We ran r2SCAN meta-GGA on AgGa3As2Se2 (P-4m2) and found that its crystal density is 5.44 g/cm^3, its energy relative to competing phases is 16 meV/atom and its E_coh is 3.25 eV/atom.
When Gd3ZnAlS7 (P63) is calculated with r2SCAN meta-GGA, the crystal density is 5.09 g/cm^3, the energy relative to competing phases is 41 meV/atom and the E_coh is 5.03 eV/atom.
When Ho2C2Te (C2/m) is calculated with r2SCAN meta-GGA, the crystal density is 8.21 g/cm^3, the energy relative to competing phases is -31 meV/atom and the density of states at the Fermi energy is 0.33 per eV per atom.
We ran r2SCAN meta-GGA on GeIrO4 (Cmmm) and found that its crystal density is 9.02 g/cm^3, its energy relative to competing phases is 99 meV/atom, its E_coh is 5.01 eV/atom and its density of states at the Fermi energy is 0.24 per eV per atom.
We ran r2SCAN+D4 on ordered AuTe0.5S0.5 (Cm) and found that its crystal density is 9.30 g/cm^3 and its energy relative to competing phases is 23 meV/atom.
As measured, AgAlSe2 (I-42d) has a density of 5.07 g/cm³ (chalcopyrite, X-ray). We ran r2SCAN meta-GGA on chalcopyrite AgAlSe2 (I-42d) and found that its crystal density is 4.94 g/cm^3, its energy relative to competing phases is -49 meV/atom and its E_coh is 3.62 eV/atom.
We ran r2SCAN meta-GGA on Ni5SnSe2 (I4/mmm) and found that its crystal density is 7.49 g/cm^3, its energy relative to competing phases is -29 meV/atom, its E_coh is 4.22 eV/atom and its density of states at the Fermi energy is 0.42 per eV per atom.
We ran r2SCAN meta-GGA on LiSrYS3 (Cmcm) and found that its crystal density is 3.47 g/cm^3, its energy relative to competing phases is 23 meV/atom and its E_coh is 4.93 eV/atom.